CuAlSnS4 (copper aluminum tin sulfide) (P4122, No. 91), elements: metals | r2SCAN | E_form of the lowest-energy stoichiometric antisite pair: 0.16 eV
SrLaAl4 (F-43m) | r2SCAN | E_form of the lowest-energy stoichiometric antisite pair: -0.25 eV